DFT results

Within r²SCAN, an O atom (bonded to 1 Ga and 2 Zn; 2.46 Å from the defect) at interstitial H (charge -1; as H on metal; nearest metals Ga at 1.5 Å, Ga at 2.3 Å, Zn at 2.5 Å, Zn at 3.0 Å and Ga at 3.1 Å) in amorphous InGaZnO_x (In/Ga/Zn molar ratio 1/1/4) (remark: such values missed their lab check; a learned potential made the glass; usually not the lowest form at this charge; the sign means little, as η is near 1) is found to have an oxygen-17 quadrupolar coupling C_Q of 3.78 MHz and a quadrupolar asymmetry of 0.97.
wurtzite Zn0.67Mg0.33O with Na on 4.17% of the cation sites and compensating vacancies on 2.08% of the O sites (zero pressure, one Zn30Mg16Na2O47 SQS, single-domain state) was studied in r2SCAN+rVV10 (remark: not checked against measurements), where its piezoelectric constant e33 equals 1.54 C/m2, its piezoelectric constant e31 equals -0.60 C/m2, its piezoelectric constant e15 equals -0.46 C/m2 and its piezoelectric stress constant e31,f of a clamped thin film equals -1.51 C/m2.
Within HSE06 on r2SCAN geometries, a Zn atom (neighbours O at 1.99, 2.01 and 2.01 Å; nearest metal Zn at 2.65 Å; 1.86 Å from the defect) with the most spin in its sphere at an O vacancy (charge +1; the missing O was bonded to 1 Ga and 3 Zn; nearest metals Zn at 1.8 Å, Zn at 1.9 Å, Zn at 2.6 Å, Ga at 3.0 Å and In at 3.4 Å) in a-InGaZnO4 (remark: a learned potential made the glass; this form is never the stable one in HSE06) is found to have a s-like net spin within the atom's PAW radius of 0.085 electrons, an atomic p spin population (PAW sphere) of 0.062 electrons and a net spin of d character in the atom's projector augmented-wave sphere of -0.003 electrons.
Within r2SCAN+rVV10 on rescaled rev-vdW-DF2 geometries, N-doped Ru(10-11) (one substitutional dopant, site 2.3 Å below the surface) (off-site relaxation of N) (remark: the same calculation in rev-vdW-DF2 missed its lab check on pure metals) is found to have a reaction energy of N-for-Ru substitution by NH3 gas, with 3/2 H2(g) and solid Ru as by-products of 3.78 eV and a segregation energy ΔE_seg referenced to a like site 4.4 Å beneath the surface (negative values favour this site) of -0.48 eV.
NaTaO3 (perovskite) (biaxially strained (001) film, ε = 0%, Pnma structure, a_pc ≤ b_pc, single domain, clamped (constant strain), T = 0 K) was studied in GGA-PBEsol (remark: the same calculation in r2SCAN+rVV10 missed its lab check; the soft mode is very sensitive to the pseudopotentials), where its min. principal dielectric constant (static) equals 139, its intermediate principal static dielectric constant equals 149 and its ε_static (largest eigenvalue) equals 204.
Within PBE0-D3(BJ)//ωB97X-D3(BJ), the gas-phase dissociation BeBr2 → BeBr + Br (remark: not checked against measurements) is found to have a D_0 of 4.72 eV.
the gas-phase reaction IrF5 + SiH4 → IrHF4 + SiH3F was studied in r2SCAN-D4//PBE0-D3(BJ) (remark: not checked against measurements; the reactants first form a complex; oxidative addition wasn't searched), where its H_TS − ΣH(separated reactants) at 298 K, one step equals -108.8 kJ mol⁻¹.
Within PBE0-D3(BJ), gaseous SiEt4 is found to have a r(Si-C) between the central atom and the ligand of 1.884 Å, an IAO net atomic charge on the central silicon atom of 1.14 e and a net Bader charge on the Si center of 2.81 e.
A P_Si center in hafnium orthosilicate in No. 141 (charge -2, spin 1/2, about C1 symmetry, nucleus: Hf with 8 O at 2.03 to 2.29 Å, 3.47 Å from the atom with the most spin) was studied in PBEsol on HSE06 geometries (remark: this charge is never the stable one; the isotropic part lacks core polarization), where its isotropic component of the ¹⁷⁷Hf hyperfine tensor equals -3.81 MHz and its axial hyperfine constant b of hafnium-177 with A∥ = a + 2b equals -0.33 MHz.
A full inhibitor layer of pyridine (bound by pyridine → C5H4N* + ½ H2) on clean Mo(110) surface (in-plane cell area 1.54 nm², areal density of 4.6 molecules/nm²) was studied in r2SCAN+rVV10, where its work function equals 2.59 eV.
Within r²SCAN, amorphous Y2O3 with one added Al atom (q = +1, mean over supercells) (remark: not checked against measurements; a learned potential made the glass; charge or spin leaves the guest in some cells; a saddle is unconfirmed; a lower path may be missing) is found to have an E_m for migration 10 Å away from the lowest-energy site of 3.61 eV.
Within ωB97M-V//ωB97X-D3(BJ), the gas-phase dissociative ionization e⁻ + SbEtCl2 → SbEtCl + Cl⁺ + 2 e⁻ (remark: not checked against measurements) is found to have a reaction threshold energy from thermochemistry at 0 K of 16.45 eV.
Within RPBE//rev-vdW-DF2, SiI2CH2CHCH2* → CH2CHCH2* + SiI2* on Si-terminated PtSi(011) (b < a < c) (remark: not checked against measurements) is found to have a reaction energy for separately adsorbed reactants and products of 0.33 eV.
substitutional Ni at the Si site 2.1 Å below the Ru/Si-terminated CsCl-type RuSi(110) surface was studied in rev-vdW-DF2, where its vertical position of Ni above the clean surface's outermost atoms equals -2.14 Å, its Δr(Ni) relative to the lattice site equals 0.04 Å, its distance from the nickel atom to its nearest ruthenium neighbor equals 2.47 Å, its distance from the nickel atom to its nearest silicon neighbor equals 2.88 Å, its Bader charge on Ni equals 0.11 e and its maximal displacement magnitude among host atoms equals 0.11 Å.
A Pt_i center in diamond cubic silicon in No. 227 (charge +1, spin 1/2, about C2h symmetry, nucleus: Si with 4 Si at 2.34 to 2.36 Å, 2.34 Å from the atom with the most spin, mean of 2 alike) was studied in r2SCAN on HSE06 geometries (remark: probably depends on the cell's size), where its site spin magnetisation (Voronoi-cell integration) equals 0.005 electrons.
Within rev-vdW-DF2//r2SCAN+rVV10, the removal of one surface atom as PtCl4(g) on Pt(111) surface carrying 15.0 adsorbed chlorine atoms per nm², with no termination before adsorption (cell area 0.80 nm²) (remark: not checked against measurements; a rebuilt layer, which a real surface needn't reach; an upper bound) is found to have a minimum removal energy over the sites sampled, any ligands coming from the surface of 1.82 eV.